DFT results

lone strontium atom on a free-standing one-layer 1H-MoSe2 membrane with one missing Se atom in the top face, adsorbed from above, 80-atom sheet supercell
functional: r2SCAN+rVV10
highest filled level relative to the vacuum (on the atom's side): -4.51 eV
lowest empty level relative to the vacuum (on the atom's side): -3.62 eV

amorphous Al2O3 capped with amorphous ZrO2, O vacancy (charge +2; 5.5 Å into the amorphous ZrO2 from the interface; nearest its centre are O at 2.1 Å, O at 2.2 Å and Zr at 2.2 Å) in a stack
functional: PBEsol on HSE06 geometries
remark: atoms' shifts narrowly missed their lab check; one small model of the interface; includes a wider rearrangement of the stack
initial-state Zr 3d binding-energy shift caused by the defect (one atom 3.6 Å from the defect's centre, the lower in value of 2 sorts there): 0.17 eV
initial-state Zr 3d binding-energy shift caused by the defect (one atom 3.6 Å from the defect's centre, the higher in value of 2 sorts there): 0.24 eV
initial-state O 1s binding-energy shift caused by the defect (one atom 3.6 Å from the defect's centre): 0.29 eV
initial-state O 1s binding-energy shift caused by the defect (one atom 3.8 Å from the defect's centre): 0.26 eV
initial-state O 1s binding-energy shift caused by the defect (one atom 3.9 Å from the defect's centre): 0.05 eV

antipolar Pbca phase of Hf0.75Zr0.25O2 with Sc substituted on 12.5% of the cation sites and 3.12% of the O sites vacant for charge compensation, σ = 0, single SQS configuration, Hf21Zr7Sc4O62
functional: LDA
remark: not checked against measurements
computed band gap (counting any defect levels): 3.66 eV

rutile tin dioxide, Ta_Sn–Al_Sn pair, charge +1, spin 1/2, about Cs symmetry, nucleus: Al with 6 O at 1.91 to 2.11 Å, part of the defect, 2.03 Å from the atom with the most spin
functional: DD-PBE0 on HSE06 geometries
quadrupole coupling eQVzz/h of ²⁷Al: 5.20 MHz
net spin on the atom (in its Voronoi cell): -0.008 electrons

AuAl2 (purple plague) in #225, point defect Zn_Au, rich limits from the elemental reference phases or the onset of spontaneous vacancy formation, neglecting secondary compound phases
functional: PBEsol on r2SCAN geometries
remark: not checked against measurements
solution energy (Au-rich, Zn from bulk Zn): 1.48 eV
solution energy (Al-rich, Zn from bulk Zn): 0.12 eV

hydroxylated α-Al2O3(0001) slab carrying 15.3 bridging OH groups per square nanometre, reaction O-Al(iBu)2* + H2O → O-Al(iBu)(OH)* + isobutane (co-reactant's ligand exchange; following O-H* + Al(iBu)3 → O-Al(iBu)2* + isobutane; the grafted Al is bonded to one O and one OH of the surface), computational cell spanning 1.37 nm^2
functional: HSE06-D3(BJ)//r2SCAN+rVV10
remark: not checked against measurements
adsorption energy before reaction (negative if bound): -0.68 eV
reaction energy (from the separated reactants to the separated products): -1.60 eV
reaction energy (from the separated reactants to the adsorbed products, before desorption): -2.07 eV
desorption energy of the gaseous product: 0.47 eV

MgO (magnesium oxide) in #225, vanadium replacing magnesium, charge 0, spin 3/2, about Oh symmetry, nucleus: O with 5 Mg at 2.08 to 2.11 Å and 1 V at 2.14 Å, 2.14 Å from the atom with the most spin, mean of 6 alike
functional: r2SCAN on HSE06 geometries
quadrupole coupling eQVzz/h of ¹⁷O: -0.70 MHz
net spin on the atom (in its Voronoi cell): 0.049 electrons

4H-silicon carbide in #186, V_Si–S_C pair, hk configuration, Si(h) and C(k) sites, total magnetic moment 1 μ_B for q = +1 and 2 μ_B for q = 0
functional: r²SCAN
remark: the spin is unsure; may be a broken-symmetry spin state; such barriers missed their lab check, and real ones can be far lower
Marcus capture barrier (electron capture at charge +1): 1.84 eV
classical capture barrier from the configuration-coordinate curves (hole capture at charge 0): 0.35 eV
Marcus capture barrier (hole capture at charge 0): 0.41 eV

bond cleavage in N2O* to yield NO* and N* on Ir(111) with an acetylacetonate adlayer of 3.1 ligands nm⁻², 1.61 nm² cell, acac: acetylacetonate
functional: harmonic transition-state theory on RPBE//rev-vdW-DF2
remark: the layer has a lower arrangement that the search missed; the barrier may be far too high, as the path may not begin at the reactant's lowest pose; the search may have missed a lower arrangement of the layer
log10 of the reaction probability per collision from the gas (300 °C, if the layer doesn't block it): -15.5

CoCp2 adsorbed on Si(110), with one H on each top Si atom, molecularly adsorbed at 0.80 per nm²
functional: r2SCAN+rVV10
deformation energy of the surface: 0.01 eV
deformation energy of the adsorbate: 0.00 eV
interaction energy of the deformed adsorbate and surface: -0.42 eV
nonlocal dispersion term of the adsorption energy: -0.28 eV

amorphous oxide of In and Zn in the atomic ratio 1:5, O atom (bonded to 1 In and 3 Zn; 2.90 Å from the defect) at interstitial H (charge -1; as H on metal; nearest metals Zn at 1.6 Å, Zn at 1.7 Å, Zn at 2.4 Å, Zn at 2.5 Å and In at 3.1 Å)
functional: r²SCAN
remark: not checked against measurements; a learned potential made the glass; usually not the lowest form at this charge; without the cell's charged background, about 0.2 eV higher per unit of positive charge; with the core hole its sign may differ
initial-state O 1s binding-energy shift (relative to its element's mean in the defect-free film): -0.13 eV
initial-state O 1s binding-energy shift (relative to the same atom without the defect): -0.17 eV

polar Pca2₁ phase of Hf0.5Zr0.5O2 with 6.25 cat.% Sr and 12.5 cat.% Ta, 0 GPa, one Hf13Zr13Ta4Sr2O64 quasirandom supercell, spatially uniform +P to −P switching, tetragonal pathway
functional: HSE06 on r2SCAN+rVV10 geometries
remark: not checked against measurements
switching barrier: 47.5 meV per formula unit

Si dangling bond with three Si back-bonds in the near-interface region of Si(001) covered by Al2O3, 0.9 Å into the Si from interface 1, the upper (001) face of Si against Al2O3, total charge -1, reaction: Si-H + H in a bond of the channel → bare Si + H2
functional: r2SCAN + transition-state theory with a kT/h prefactor
remark: one path at one site in one model; the bonds that change differ from those named; the same calculation in HSE06 missed its lab check
log10 of the zero-point-corrected forward rate per second (at 125 °C): -10.6
log10 of the zero-point-corrected forward rate per second (at 400 °C): -0.7

an extra Ar atom in amorphous Ta2N, mean over cells, no tunneling
functional: PBEsol + harmonic transition-state theory on rescaled r2SCAN geometries and vibrations
remark: not checked against measurements; the glass itself settled at a site, which makes this unsure; the chain of hops may not join up in DFT; mostly host atoms move at a saddle, so the prefactor is poor; a most stable site has a host atom moved to another place, and a lower one may have been missed; leaves out a cell with no converged saddle; for H in metallic glasses such barriers are mostly above the measured ones; a learned potential made the glass; may be off by several orders of magnitude
log10 of the diffusivity in m²/s (25 °C): -92.0
log10 of the diffusivity in m²/s (100 °C): -74.9
log10 of the diffusivity in m²/s (400 °C): -44.6

zinc-blende ZnSe in F-43m, vacancy of Se next to a vacancy of Se, charge +2
functional: r²SCAN
remark: such values missed their lab check, which had only other elements
initial-state Zn 2p binding-energy shift from the perfect crystal (one atom 4.6 Å from the defect's centre): 0.52 eV
initial-state Se 3d binding-energy shift from the perfect crystal (one atom 4.7 Å from the defect's centre): 0.71 eV
initial-state Se 3d binding-energy shift from the perfect crystal (one atom 4.8 Å from the defect's centre): 0.58 eV
initial-state Zn 2p binding-energy shift from the perfect crystal (one atom 4.9 Å from the defect's centre): 1.06 eV
initial-state Se 3d binding-energy shift from the perfect crystal (one atom 5.2 Å from the defect's centre): 0.43 eV
initial-state Se 3d binding-energy shift from the perfect crystal (one atom 5.9 Å from the defect's centre): 0.73 eV

Si on C's site near the interface of nitrided SiO2 on the polar faces of 4H-SiC, 3.1 Å into the 4H-SiC from interface 2, the C face, (000-1), of 4H-SiC against nitrided SiO2, at a site bonded to 4 Si
functional: HISS
remark: one site in one model; shallow levels aren't counted; includes a wider rearrangement of the stack
stable charge with the Fermi level at the VBM of 4H-SiC: 4 e
stable charge with the Fermi level at the CBM of 4H-SiC: -2 e